orthorhombic Ca3Ni2O7 (Cmc21) by r²SCAN → heat of formation -2.08 eV/atom